Calculated properties

TiMo2Fe2Ru4Zn2Sb(1 0 2) surface (#139) was studied in r²SCAN, where its electron work function equals 4.27 eV. Within r²SCAN, Mo6Co5Si7(1 1 0) surface (#63) (spin-restricted) is found to have an electron work function of 4.71 eV. Within r²SCAN, Li2NiMo3N6(0001) surface (#182) is found to have an electron work function of 3.32 eV. Within r²SCAN, Pa2Se3(1 0 1) surface (#62) is found to have an electron work function of 4.00 eV. Within GGA-PBEsol, CaNiPd2(2 1 2) surface (#123) is found to have an electron work function of 3.79 eV. Within r²SCAN, V9In2Bi(10-12) surface (#165) is found to have an electron work function of 3.90 eV. Mn2Be(3 0 1) surface (#140) was studied in r²SCAN, where its electron work function equals 4.10 eV. Within r²SCAN, Fe7CoRh6(1 1 0) surface (#123) is found to have an electron work function of 4.80 eV. Cu2Sb-type manganese aluminum germanide(1 1 1) surface (#129) was studied in r²SCAN, where its electron work function equals 4.45 eV. Within r²SCAN, LiTaNb2N4(2 1 1) surface (#51) is found to have an electron work function of 4.09 eV. ScCoPdSn(1 1 2) surface (#129) was studied in GGA-PBEsol, where its electron work function equals 4.03 eV. ZnVN2(1 2 0) surface (#33) was studied in r²SCAN, where its electron work function equals 3.91 eV. Within r²SCAN, the (100) surface of PdBe (P213) is found to have an electron work function of 4.80 eV. The (01-11) surface of Co2Ga3 (P-3m1) was studied in r²SCAN, where its electron work function equals 4.45 eV. Mn2Ni(0 1 2) surface (#62) was studied in r²SCAN, where its electron work function equals 4.30 eV. Within r²SCAN, Fe2Co3Ge(11-20) surface (#164) is found to have an electron work function of 4.79 eV. Zr2AlN(11-20) surface (#194) was studied in r²SCAN, where its electron work function equals 3.09 eV. MgMnCo3Ge(10-10) surface (#186) was studied in r2SCAN+rVV10, where its electron work function equals 4.47 eV. Fe2Ni(2 1 0) surface (#62) was studied in r²SCAN, where its electron work function equals 4.89 eV. The (10-1) surface of K2V2S5 (C2/c) was studied in r2SCAN+rVV10, where its electron work function equals 4.62 eV. Within r2SCAN+rVV10, the (130) surface of GeTe (Cmcm) is found to have an electron work function of 4.24 eV. When GeTe (R3m) is measured, the work function is 4.8 eV (2e+20 carriers per cm³, p-type, from Al-Al2O3-GeTe junction, tunnelling). Er3Ni4Ge4(0 1 1) surface (#71) (spin-restricted) was studied in r²SCAN, where its electron work function equals 3.63 eV. CoNi2(0001) surface (#164) was studied in r²SCAN, where its electron work function equals 4.77 eV. Within r²SCAN, the (10-1) surface of Bi6RuO12 (P-1) is found to have an electron work function of 4.54 eV. Within r²SCAN, Co2Rh(21-30) surface (#194) is found to have an electron work function of 4.45 eV. V2SiO4(1 2 0) surface (#74) was studied in r2SCAN+U, where its electron work function equals 3.93 eV. CaHgSn(2 1 0) surface (#62) was studied in r2SCAN+rVV10, where its electron work function equals 3.76 eV. MnRhGe(0001) surface (#194) was studied in r²SCAN, where its electron work function equals 3.77 eV. Within r²SCAN, the (210) surface of Mn2NbAl (Fm-3m) is found to have an electron work function of 3.98 eV. Within r²SCAN, diiridium phosphide(1 1 0) surface (#225) is found to have an electron work function of 5.02 eV. Within r²SCAN, Ni2RhIn3(0 1 0) surface (#65) (spin-restricted) is found to have an electron work function of 4.10 eV. zirconium mononitride(10-11) surface (#194) was studied in GGA-PBEsol, where its electron work function equals 3.67 eV. Experiment gives ZrN (Fm-3m) a work function of 3.9 eV.